{"compound": "PaKTe2", "space_group": "#166", "method": "r2SCAN+rVV10", "mean Bader atomic volume of potassium [Å3]": 21.9, "mean Bader atomic volume of protactinium [Å3]": 24.9, "mean Bader atomic volume of tellurium [Å3]": 47.0}
{"compound": "CoTa2As", "space_group": "#38", "method": "r²SCAN", "mean Bader atomic volume of tantalum [Å3]": 15.0, "mean Bader atomic volume of cobalt [Å3]": 13.4, "mean Bader atomic volume of arsenic [Å3]": 17.5}